Computed values

Ga2 Se1 Te1 (space group P3m1), sheet, 3 monolayers
functional: DFT-r2SCAN
remark: doubtful
conduction band minimum below the vacuum level: 4.7 eV